First-principles data

| Crystal | Case | Theory | Remark | ¹¹B isotropic HFCC [MHz] | Dipolar hyperfine coupling T of ¹¹B (A∥ = a_iso + 2T) [MHz] |
|---|---|---|---|---|---|
| cubic BN | Cr-for-B substitution (CrB), charge -1, spin 2, about Cs symmetry, nucleus: B with 4 N at 1.51 to 1.59 Å, 2.58 Å from the atom with the most spin, mean of 4 alike | r2SCAN on HSE06 geometries | in a test radical the isotropic part was over 25% off the all-electron value | 3.40 | 1.21 |